Simulation summary

HSE06-D3(BJ)//r2SCAN+rVV10 predicts that the etch step (*Br)2(*PH)GaBr → the surface without it + GaBr3(g) (GaBr3 leaving; once the site has reacted with 3 HBr) on clean GaP(110) surface (1.25 nm² supercell) (remark: not checked against measurements; no saddle was found) has an activation barrier of 1.84 eV.
LDA gives Zn/W co-substituted wurtzite GaN with cation-site fractions of 37.5% Zn and 12.5% W (no applied stress, one quasirandom Ga24Zn18W6N48 supercell, single-domain homogeneous reversal by way of the h-BN-type structure) (remark: not checked against measurements; a structure has almost no gap, so the k-mesh may be too coarse; an electronic state is unsure) a ferroelectric switching barrier of 203.5 meV per formula unit and a total energy change on polarization reversal with the dopant configuration frozen of 8.9 meV per formula unit.
PW6B95-D3(BJ)//ωB97X-D3(BJ) gives the post-reactive complex for Nb(CH3)3F2 + Al(CH3)3 → Nb(CH3)4F + Al(CH3)2F (ligand exchange, gas phase) (singlet state) (remark: not checked against measurements) an enthalpy at 298 K with respect to the infinitely separated reactants of -82.7 kJ/mol.
harmonic transition-state theory on r2SCAN+rVV10//rev-vdW-DF2 predicts that dissociation of adsorbed CHOH into HCO* and H* on Si-terminated Mo5Si3(110) (remark: the same calculation in rev-vdW-DF2 missed its lab check on barriers) has a log10 k_fwd (s⁻¹) at 200 °C of 5.8, a log10 k_fwd (s⁻¹) at 300 °C of 7.1, a log10 k_fwd (s⁻¹) at 400 °C of 8.0 and a log10 kb (s⁻¹ per site, unit coverages) at 300 °C of -0.5.
HISS predicts that interstitial Si near the interface of Si4O5N2 on Si(001) (1.2 Å into the Si from interface 1, bonded to 1 N + 1 O + 1 Si at charge +2, bonded to 1 N + 3 Si at charge 0) (remark: one site in one model; shallow levels aren't counted) has an equilibrium charge state at EF = E_VBM of Si of 2 e and a q(EF = EC), Si of 0.00 e.
PBEsol + harmonic transition-state theory on rescaled r2SCAN geometries and vibrations predicts that Cl_{i} diffusion in MoSi2 (I4/mmm) (in-plane (001) diffusion, fastest direction, Cl kicking out Si, 1 bar HCl / 1 bar H2, dilute-solution limit without compound formation) (remark: not checked against measurements; one saddle of the network is mostly a move of host atoms, with an assumed prefactor) has a common logarithm of the permeability coefficient in atoms per metre per second at 100 °C of -117.7, a common logarithm of the permeability coefficient in atoms per metre per second at 400 °C of -57.4 and a common logarithm of the permeability coefficient in atoms per metre per second at 800 °C of -29.4.
r2SCAN molecular dynamics predicts that the recoil ejection of HfBr from the surface of hydroxylated monoclinic HfO2(001), with 7.6 bridging OH per nm², then modified (OH replaced by Br: 5.7 per nm²) (outward-normal kick to the whole HfBr group incl. shared ligands, 4 Hf-O, 1 Hf-Br and 1 Br-Hf bonds to the surface, Hf 2.67 Å below the highest atom, 1.06 nm² cell, 0 K) (remark: not checked against measurements; may be off, as the trajectory didn't conserve energy well; it passes close to another atom; the threshold for a recoil of one of its atoms alone could be quite different) has an Eth (Hf ejected as HfBr2O) of 15.6 eV.
HSE06 ΔSCF on r2SCAN+rVV10 geometries gives a C atom (in C5HF6O2; bonded to 3 F and C; C-F 1.32 to 1.35 Å, C-C 1.55 Å) of reacted hexafluoroacetylacetone (enol) (split into C5HF6O2 (on In) and H (on O)) on bixbyite (Ia-3) In2O3 with a hydroxylated (111) face carrying bridging OH at an areal density of 3.4 nm⁻² (coverage = 0.56/nm2) (remark: not checked against measurements; other products may be lower; less sure, as electrons probably drifted into a level that the hole pulls down) a C 1s BE shift relative to the C site in gaseous H(hfac) with bonds to 3 F and C and heavy-atom neighbors at 1.34, 1.34, 1.34 and 1.52 Å of -2.30 eV.